{"compound": "Ru2SrSi2", "space_group": "Fddd", "method": "r2SCAN", "mean atomic volume [Å³/atom]": 19.3}